With HSE06 with spin–orbit coupling, we obtain for mobile holes (h⁺) in TiSc₂Ag₂S₆ (#162) a thermopower at 900 K for a doping level of 1e+18 cm⁻³ of 691 μV/K, a thermopower at 900 K for a doping level of 1e+19 cm⁻³ of 501 μV/K, a thermopower at 900 K for a doping level of 1e+20 cm⁻³ of 310 μV/K and a thermopower at 900 K for a doping level of 1e+21 cm⁻³ of 139 μV/K.
With r²SCAN with spin–orbit coupling, we obtain for n-type conduction in Ga₂CaBa₂As₄ (#12) (remark: The undoped crystal's own electrons and holes change the coefficient by 10 μV/K or more up to 10¹⁸ per cm³ at 300 K, up to 10¹⁹ at 600 K and up to 10²⁰ at 900 K, and the second set's often at heavier doping and lower temperature too. Those values hang on the gap, and on giving electrons and holes the same relaxation time. r2SCAN usually makes a gap too narrow. HSE06 gives these bands a gap of 0.52 eV) a thermopower at 900 K for a doping level of 1e+18 cm⁻³ of -89 μV/K, a thermopower at 900 K for a doping level of 1e+19 cm⁻³ of -109 μV/K, a thermopower at 900 K for a doping level of 1e+20 cm⁻³ of -174 μV/K and a thermopower at 900 K for a doping level of 1e+21 cm⁻³ of -38 μV/K.